DFT results

crystal	space group	system	theory	minimum Si–Si nearest-neighbor distance [Å]	shortest Si–V distance [Å]	minimum V–V nearest-neighbor distance [Å]
V3Si	Pm-3n	random distribution of vanadium vacancies, 6.2 per 100 lattice sites, or 8% of the V sites, begun with parallel moments	DFT-PBEsol	3.82	2.46	2.23